Compound  Symmetry  Functional  Result
YCu₂P₂  P3̄m1  r²SCAN  absorption of a small sphere in water (400 to 700 nm) 16 μm²/μm³; absorption of a small sphere in water (700 to 1350 nm) 15 μm²/μm³
sodalite-type Li₄Be₃(AsO₄)₃Cl  -  r²SCAN  gap slope with pressure 73.0 meV/GPa; theoretical gap slope with log volume -4.84 eV; theoretical least direct gap slope with log volume -4.84 eV; hydrostatic bulk modulus 66.3 GPa